First-principles data

[N12] Fe3Ni4Ga [#139], neutral V(Ga), 32-atom cell: mean density of states in a window of roughly ±0.4 eV centred on E_F = 0.933 states/eV per atom, spin polarisation in the vicinity of the Fermi level = -59.37 %, total spin magnetic moment of the cell = 38.84 μB, maximum spin magnetic moment on a single atom = 2.596 μB
[r²SCAN] HfWSi [#62], Ge(Si), 1 in 8: mean density of states in a window of roughly ±0.4 eV centred on E_F = 0.367 states/eV per atom
[HSE06] Hf2Ta3VC6 [#156]: mean density of states in a window of roughly ±0.4 eV centred on E_F = 0.234 states/eV per atom
[PBEsol] PdPtNi2Sn4 [P4mm]: mean density of states in a window of roughly ±0.4 eV centred on E_F = 0.376 states/eV per atom, ΔE_mix vs. P4mm PdNiSn2 and P4mm PtNiSn2 = 0.120 meV per atom